At the a dielectric-dependent hybrid+SOC level, KTaO3/BiScO3 on KNbO3(001) (remark: this method failed a lab check: barrier for electrons) shows a conduction band offset Ec(second layer) − Ec(first layer) of 0.540 eV.
At the r2SCAN meta-GGA level, crystalline Ta3Ir on amorphous Al2O3 with 4.5 O/nm² between them (remark: a learned potential made the glass) shows a workfunction of the detached gate metal of 4.744 eV and an unrelaxed work of separation of 2.299 J/m^2.
At the r2SCAN with hybrid band edges level, amorphous Ta0.9Ga0.1O2.4 on monolayer WSe2 (remark: a learned potential made the glass; this method failed its lab check) shows a CBO (insulator minus the semiconductor) of 0.244 eV and a VBO (barrier for holes from the semiconductor into the insulator) of 3.649 eV.
According to r2SCAN meta-GGA, the Si0.9Zn0.1O1.9–MoS2 monolayer interface (remark: a learned potential made the glass; this method failed its lab check) has a density ρ of the insulating film of 2.321 g/cm³ and a high-frequency dielectric constant of the insulator of 2.149.
At the r2SCAN with HSE06 band edges level, the Tm/InP(110) interface (remark: this method failed a lab check: a barrier's change between two contacts on one III–V crystal; this method failed a lab check: a barrier's change between two nitrides or other such compounds on Si or Ge; 4f levels left out) shows a Schottky barrier Φn of -0.17 eV and a Schottky barrier Φp of 1.50 eV.
According to r2SCAN meta-GGA, the Hf impurity in Ag at T = 800 K has a free energy change per solute atom on segregation from the bulk to grain boundaries of -0.078 eV, a strongest segregation energy of -0.124 eV and a solute-induced volume change ΔV per solute atom of 3.389 Å^3.
According to r2SCAN+rVV10 with HSE06 band edges, cubic LaAlO3(110) on PbSe(110) has a valence band offset Ev(film) − Ev(substrate) of -2.56 eV.
According to HSE06+SOC, In0.6875Al0.3125Sb/In0.5Al0.5Sb on In0.5Al0.5Sb(110) has a conduction band offset Ec(second layer) − Ec(first layer) of 0.164 eV, a valence band offset Ev(first layer) − Ev(second layer) of 0.153 eV, a theoretical band gap of the first layer of 0.682 eV and a theoretical band gap of the second layer of 0.999 eV.
At the r2SCAN meta-GGA level, arsenic impurity on the Si site at the C49 TiSi2(021)/Si(110) interface (1.19×10¹⁴ per cm²) (remark: an idealized interface; this method failed its lab check) shows a Schottky barrier height change for electrons relative to the clean interface of -0.13 eV.
According to r2SCAN+rVV10, the PtSSe/SiH vdW heterojunction has a binding energy Eb of 8.91 meV Å⁻², an interlayer distance of 2.765 Å and an interface dipole barrier of 0.05 eV.
At the r2SCAN+rVV10 level, the TaP(103)/HfS3(001) interface (remark: this method failed a lab check: work of separation) shows a work of separation of 0.44 J/m^2.
According to a dielectric-dependent hybrid+SOC, β-Al0.5Ga1.5O3/β-Al0.75Ga1.25O3 on β-Ga2O3(−201) has a conduction band offset Ec(second layer) − Ec(first layer) of 0.236 eV, a theoretical band gap of the first layer of 5.409 eV and a theoretical band gap of the second layer of 5.731 eV.
According to dielectric-dependent PBE0, the Hf0.9Al0.1O1.95–InAlAs2 interface (remark: a learned potential made the glass; this method failed its lab check) has a theoretical Eg of the dielectric of 6.067 eV.
According to r2SCAN+rVV10 with HSE06 band edges, HfS2(0001) on BP(110) has a valence band offset Ev(film) − Ev(substrate) of -0.80 eV and a conduction band offset Ec(film) − Ec(substrate) of -0.90 eV.
According to dielectric-dependent PBE0, the Er0.7Si0.3O1.65–WS2 monolayer interface (remark: a learned potential made the glass; this method failed its lab check; 4f levels left out) has a theoretical Eg of the dielectric of 6.481 eV.
According to r2SCAN+rVV10, the SnS2 monolayer/Pt(100) interface (remark: the sheet didn't stay whole) has an unrelaxed work of separation W_sep of 2.276 J/m^2, an interlayer distance of 1.936 Å, a contact work function of 5.806 eV and a vacuum level (VL) shift due to the added sheet of -0.558 eV.